1. wurtzite GaN [P6<sub>3</sub>mc], Ca substitutional on Ga adjacent to a B substitutional on Ga (CaGa–BGa), charge 0, spin 1/2, about Cs symmetry, nucleus: N with 4 Ga at 1.94 to 1.95 Å, 2.99 Å from the atom with the most spin, mean of 2 alike: DD-PBE0 on HSE06 geometries a<sub>iso</sub>(¹⁴N) 4.07 MHz, axial part b of the ¹⁴N hyperfine interaction (A∥ = a<sub>iso</sub> + 2b) 2.81 MHz, net unpaired spin inside the atomic Voronoi polyhedron 0.050 electrons